Calculated properties

crystal, symmetry, method, result
nickel metaphosphate, C2/c, r2SCAN+U, mass density 3.46 g/cm3; formation energy with respect to competing phases -40 meV atom⁻¹
CrTi2Te4, C2/m, r²SCAN, mass density 6.16 g/cm3; formation energy with respect to competing phases -8 meV atom⁻¹; cohesive energy of the solid 3.88 eV atom⁻¹; electronic density of states at the Fermi level N(EF) 0.26 per eV per atom